Calculated properties

Q: What does WC give for Sr2PdPtAs2 (Pc) (remark: doubtful: it includes the strain energy of another functional's geometry)?
A: The enthalpy of formation is -0.99 eV atom⁻¹.

Task: estimate the r²SCAN result for FeCo4 (R-3m) (on the lattice of IrCo4).
Answer: DOS within ~0.2 eV of EF 0.771 states/eV per atom, spin polarization ratio near the Fermi energy -65.77 % and largest single-site spin moment (m_max) 2.949 Bohr magnetons

Q: What does r²SCAN give for Rb2SnH6 (P-3m1) (on the lattice of K2SnH6)?
A: The avg. NN distance rNN is 2.077 angstrom and the average nearest-neighbor distance at the 12-coordinate Rb site is 2.872 angstrom.

Q: What does HSE06+D3(BJ) give for 1T-titanium(IV) telluride?
A: The DOS within ~0.4 eV of EF is 0.317 states/eV per atom.

Q: What does GGA-PBEsol give for Ta5ZrC3 (P3m1)?
A: The mean atomic volume is 14.0 Å3/atom.

Task: estimate the r²SCAN result for Ni9CuAg2 (C2/m).
Answer: mean atomic volume 11.8 Å3/atom

Q: What does r2SCAN-L give for HfNi2Si2 (I4/mmm) (at 10 GPa)?
A: The mean atomic volume is 12.8 Å3/atom.

Q: What does vdW-DF3-opt2 give for TiHfTaSe6 (P3m1)?
A: The mean atomic volume is 22.5 Å3/atom.

Task: estimate the PBEsol+DMFT result for Zr2VAuN (P4/mmm).
Answer: long-time d-shell moment in the paramagnet (maximum over sites) 0.720 Bohr magnetons, maximum short-time (τ = 0) d-shell moment 1.953 Bohr magnetons and quasiparticle mass renormalization 1.429

Q: What does N12 give for Nb2Pd (C2/m)?
A: The mean atomic volume is 16.5 Å3/atom.

Q: What does MACE-MPA-0 (machine-learned potential) give for CuPbGeAs3 (P1)?
A: The mean atomic volume is 25.2 Å3/atom.

Task: estimate the r²SCAN result for RbNaTeBr6 (P312).
Answer: enthalpy of formation -1.20 eV atom⁻¹